| formula | system | functional | remark | result |
|---|---|---|---|---|
| beta-Si3N4 (0001) surface bearing 6.0 NH2 and 6.0 NH per nm² | etch step (*N)2SiF2 + HF(g) + H2O(g) → (*N)SiF3 + *NH + H2O(g) (HF breaking the Si-N back bond, with H2O as the proton's relay; once the site has reacted with 1 HF; the site also has a dative bond to *NH2), 1.50 nm² slab cell | r2SCAN+rVV10 | - | Si-F distance of the newly formed bond in the product 1.68 Å; N-H distance of the newly formed bond in the product 1.01 Å |
| α-quartz SiO2(0001) with a bare, siloxane-reconstructed surface | etch step (*O)3SiF + HF(g) → (*O)2SiF2 + *OH (HF breaking the Si-O back bond; once the site has reacted with 1 HF), A_cell = 1.44 nm² | r2SCAN+rVV10 | - | product Si-F bond length (new bond) 1.57 Å; product O-H bond length (new bond) 0.96 Å |
| Si(111), with one Cl on each top Si atom | etch step (*Si)3SiCl + F(g) → Si-F-Si, with the radical bridging the two atoms whose bond has parted (F• breaking the Si-Si back bond), 1.15 nm² cell | r2SCAN+rVV10 | its electronic state is in doubt | Si-F distance of the newly formed bond in the product 1.72 Å |